PBEsol gives WCs<sub>2</sub>I<sub>6</sub> (space group Fm-3m) a density of states N(E) averaged over approximately E<sub>F</sub> ± 0.2 eV of 1.076 states/eV per atom, an isotropic shear modulus μ (Hill approximation) of 6.59 GPa, a Hill-averaged Young's modulus of 16.85 GPa, a stiffness matrix element C11 of 18.48 GPa, a stiffness matrix element C12 of 9.84 GPa and a stiffness matrix element C44 of 8.75 GPa.